Calculated properties

According to HSE, Rh substituting for Sn in A15 V3Sn (Pm-3n) (25% Rh) has an average DOS within approximately ±0.4 eV of the Fermi level of 0.839 states/eV per atom.